Simulation summary

Compound & Symmetry & System & Method & Remark & Result \\
\hline
exchange reaction AlF3(g) + Si2H6(g) → AlHF2(g) + SiH3SiH2F(g) & - & - & PBE0-D3(BJ)//ωB97X-D3(BJ) & not checked against measurements & ΔHr(T = 298 K) 49.2 kJ mol⁻¹ \\
electron-impact dissociative attachment of HfClBr gas forming HfCl and Br⁻ & - & - & CCSD(T)//ωB97X-D3(BJ) & not checked against measurements & 0 K thermochemical limit for the reaction 1.20 eV \\
gas-phase insertion pathway from TiI4 + SiH2 to Ti(SiH2I)I3 & - & - & r2SCAN-D4 on a saddle from the learned potential OrbMol-v2 & not checked against measurements; DFT didn't confirm this saddle & electronic energy of the transition state for step 2 of 2 on the singlet pathway relative to the separated reactants -182.7 kJ mol⁻¹ \\
reaction Rh(MeCp)(chd)* → Rh(chd)* + (MeCp)* on Rh(111) & - & chd: 1,3-cyclohexadiene & r2SCAN+rVV10//rev-vdW-DF2 & this method puts whole depositions too far uphill; the slab's lower magnetic state isn't used & surface reaction energy ΔE, each adsorbate in its own cell -2.26 eV \\
non-crystalline InGaZnO4 & - & O atom (neighbours Ga at 1.85 Å (which has 4 O), In at 2.12 Å (5 O), In at 2.15 Å (5 O); 3.6 Å from the defect) at an O vacancy (charge 0; the missing O was bonded to 3 In and 1 Ga; nearest metals Ga at 1.4 Å, In at 1.9 Å, In at 2.2 Å, In at 2.6 Å and Ga at 3.4 Å), broadening width 1 eV, energies corrected to reproduce the experimental peak in ZnO & LAK with a full core hole on r2SCAN geometries & such values missed their lab check; a learned potential made the glass & X-ray absorption onset E_onset at the O K edge (0.25 Mb criterion) 531.88 eV; E_centroid (O K-edge XAS, 528–548 eV) 538.49 eV; O K-edge XAS peak position (1st of 2 peaks) 533.3 eV; energy position of oxygen K-edge XANES peak 2 of 2 539.1 eV \\
Ru(0001), with a quarter layer of O in hcp hollows (2×2) & - & Cl atom (in Cl3Ti; bonded to Ti, and to Ru of the surface; one of 2 alike) of reacted TiCl4 (split into Cl3Ti (on O and Ru) and Cl (on Ru)), coverage 0.99 per nm² & PBEsol ΔSCF on r2SCAN+rVV10 geometries & not checked against measurements; other products may be lower & Cl 2p3/2 core-electron binding energy shift (ΔCEBE) relative to Cl bound to Ti in an isolated TiCl4 molecule once the adsorbate-free substrate's work function is added -2.42 eV \\
Nb & Im-3m & Pd on Nb's site & PBEsol + defect scattering theory & - & Δρ0/c in the dilute limit 2.51 μΩ cm per at.% \\
amorphous phase of In-Ga-Zn-O with 2:1:1 cation stoichiometry & - & hydroxyl's O at an O vacancy holding two H (charge +2) & LAK on r2SCAN geometries & such values missed their lab check; a learned potential made the glass; some sites include a lasting rearrangement of the glass & ¹⁷O NMR quadrupolar coupling magnitude abs(C_Q), averaged over 7 sites 5.98 MHz; minimum magnitude of the ¹⁷O quadrupolar coupling constant C_Q over 7 sites 4.94 MHz; largest absolute ¹⁷O quadrupole coupling constant C_Q among 7 sites 7.03 MHz; 1σ spread in the magnitude of C_Q(¹⁷O) across 7 sites 0.71 MHz \\
β-Si3N4 & - & C(N), defect charge +1, at the N position coordinated by 3 silicon atoms at 1.73 Å & r²SCAN & - & Bader charge of one N atom 1.7 Å from the defect center -1.87 e; q_Bader(Si) averaged over 3 atoms 1.9 Å from the defect center 3.01 e; q_Bader(N) averaged over 3 atoms 2.7 Å from the defect center -2.31 e; q_Bader(Si) averaged over 3 atoms 2.9 Å from the defect center 3.05 e; q_Bader(N) averaged over 3 atoms 2.9 Å from the defect center -2.32 e; q_Bader(N) averaged over 2 atoms 3.2 Å from the defect center -2.31 e \\
the gas-phase dissociative electron attachment e⁻ + GaH(PH3) → Ga(PH3) + H⁻ & - & - & r2SCAN-D4//ωB97X-D3(BJ) & not checked against measurements & 0 K thermochemical limit for the reaction 2.00 eV \\
amorphous phase of In-Ga-Zn-O with 1:3:2 cation stoichiometry & - & Ga atom (bonded to 5 O; 3.46 Å from the defect) at interstitial H (charge -1; as H on metal; nearest metals Ga at 1.6 Å, Zn at 1.8 Å, Ga at 3.0 Å, Ga at 3.3 Å and Zn at 3.4 Å) & LAK on r2SCAN geometries & such values missed their lab check; a learned potential made the glass; usually not the lowest form at this charge; the sign means little, as η is near 1 & ⁷¹Ga quadrupole coupling constant (C_Q) -13.3 MHz \\
amorphous phase of In-Ga-Zn-O with 3:1:2 cation stoichiometry & - & O atom (bonded to 3 In and 1 Ga; 3.93 Å from the defect) at an O vacancy (charge +2; the missing O was bonded to 2 In and 1 Ga; nearest metals In at 2.2 Å, In at 2.5 Å, Ga at 3.0 Å, Ga at 3.1 Å and In at 3.3 Å) & r²SCAN & such values missed their lab check; a learned potential made the glass; includes a lasting rearrangement of the glass & ¹⁷O quadrupole coupling constant (C_Q) 3.19 MHz; ηQ 0.43 \\
neutral Si–O bond hydrolysis in SiF3–OSiH3 (SiO2 cluster model) in water & - & associative reaction in pure water with 3 more waters included explicitly & ωB97M-V/SMD//B3LYP-D4 & this method missed its lab check; the change with temperature is unreliable & maximum Gibbs energy rise from the reactants or any minimum to a later transition state at 80 °C 36.1 kJ mol⁻¹; lg(k/s⁻¹) per bond from Eyring theory in pure H2O at 80 °C 7.5; maximum Gibbs energy rise from the reactants or any minimum to a later transition state at 160 °C 48.5 kJ mol⁻¹; lg(k/s⁻¹) per bond from Eyring theory in pure H2O at 160 °C 7.1 \\
α-quartz SiO2 & - & Cu(i)–N(O) complex, charge -1, spin 1/2, about C1 symmetry, nucleus: O with 2 Si at 1.60 to 1.71 Å, 2.74 Å from the atom with the most spin & r2SCAN on HSE06 geometries & this charge is never the stable one & ¹⁷O NQCC -4.37 MHz; spin-up minus spin-down electron count in the atom's Voronoi cell 0.135 electrons \\
monoclinic ZrO2, space group P21/c, with Ti substituted on 6.25% of the cation sublattice & - & coherent with the (001) plane of the polar phase at 0% biaxial strain, in its own most stable orientation, one SQS supercell (Zr30Ti2O64) & LDA & not checked against measurements & average clamped static dielectric constant 20.6; strain-clamped static relative permittivity normal to the film, longest cell axis out of plane and unique twofold axis in plane 16.7; ε∞ (mean) 5.45; minimum principal static dielectric constant (clamped, constant strain) 16.4; median principal value of the static relative permittivity tensor, constant strain 22.1; highest principal component of the static clamped-strain permittivity 23.4 \\
an extra F atom in amorphous TiSi & - & mean over cells, most stable site half filled in equilibrium with ideal F2 gas & PBEsol on rescaled r2SCAN geometries & not checked against measurements; a site's energy may be too low, if the glass itself settled; a most stable site has a host atom moved to another place, and a lower one may have been missed; a learned potential made the glass & log10 of the gas pressure in bar at 25 °C -91.2; log10 of the gas pressure in bar at 100 °C -71.1; log10 of the gas pressure in bar at 400 °C -35.6 \\
an isolated pair of neutral Cr and Se atoms & - & lowest electronic state found, relative to the separate atoms & scalar-relativistic Hartree-Fock & not checked against measurements & interaction energy at a separation of 0.25 Å 8650.8 eV; interaction energy at a separation of 0.3 Å 5646.6 eV; interaction energy at a separation of 0.35 Å 3909.5 eV; interaction energy at a separation of 0.4 Å 2666.3 eV; interaction energy at a separation of 0.45 Å 1855.0 eV; interaction energy at a separation of 0.5 Å 1332.0 eV \\
amorphous Al2O3 with 7.2 OH per nm² & - & etch step *Al + *OH + HCl(g) → *Al-Cl + H2O(g) (HCl turning OH into H2O), 1.11 nm² cell & ωB97M-V//r2SCAN+rVV10 & not checked against measurements; a higher saddle may lie on the way; one patch of a glass that a learned potential made; the saddle covers only a later part of the step; the saddle covers only part of the step; the surface is metastable, as it has a lower form & reverse activation energy from the adsorbed products 0.35 eV \\
zinc-blende InSb & - & Al(i) & DD-RSH-CAM & a lower state may be missing; this method missed its lab check & highest stable charge state 1 e; lowest stable net charge 0.00 e \\
MoSi2 & I4/mmm & slip by 1/2[1-11] on (110), between atomic planes 2.25 Å apart, under 2% tensile biaxial strain in the plane & r²SCAN & not checked against measurements & unstable SFE with both in-plane and out-of-plane relaxation 2115 mJ/m²; position of the unstable stacking fault as a fraction of the slip vector (normal and lateral relaxation) 0.28 \\
β-SiC & - & Zn(Si), q = -2, defect density 1×10²⁰ cm⁻³, without phonon-carrier scattering & r2SCAN + T-matrix and Boltzmann transport & this method missed its lab check on dopants that give free carriers; the defect's scattering is probably a little low; may not be converged in the phonon mesh & phonon thermal conductivity degradation (T = 300 K) 52 %; defect contribution to the thermal resistivity at 300 K 2.1 m K/kW \\
TiN & Fm-3m & free-standing 0.49 nm diameter [110] nanowire, 6 atoms per repeat, as Ti3N3 & r²SCAN & - & proportion of bulk bonds up to 2.54 Å long missing from the unrelaxed as-cut structure 39 %; fraction of atoms with CN < CN_bulk in the ideal bulk-truncated structure 100 % \\
Al2O3 on Al0.25Ga0.75N(0001) & - & O atom (bonded to 3 Al at 1.80 to 1.89 Å; 2.6 Å from the defect's centre; 1.2 Å into the amorphous Al2O3 from the interface at the N face (000-1) of Al0.25Ga0.75N) at an O vacancy (charge +2; 2.9 Å into the amorphous Al2O3 from the interface at the N face (000-1) of Al0.25Ga0.75N) in a stack & HSE06 ΔSCF & atoms' shifts narrowly missed their lab check; one small model of the interface; the glass has partly ordered; includes a wider rearrangement of the stack; atoms move off their sites & O 1s BE shift vs. the same atom without the defect 0.91 eV \\
the reaction CH3CH2OH* + F* → CH3CH2O* + HF* on Ir(111) precovered with 11.6 F per nm² & - & 1.03 nm² cell & harmonic transition-state theory on optB88-vdW//rev-vdW-DF2 & the same calculation in rev-vdW-DF2 missed its lab check on clean surfaces' barriers; only an estimate, as no saddle converged; may be too fast, as any rise to the separated fragments isn't counted & log10 of the forward rate coefficient in s⁻¹ per surface site at 200 °C, for unit coverages of the reactants 10.0; log10 of the forward rate coefficient in s⁻¹ per surface site at 300 °C, for unit coverages of the reactants 10.6; log10 of the forward rate coefficient in s⁻¹ per surface site at 400 °C, for unit coverages of the reactants 11.0 \\